First-principles data

CaLaAlO4 [I4mm], +2% biaxial strain in the (110) plane | GGA-PBE | strain perpendicular to the (110) plane -1.301 %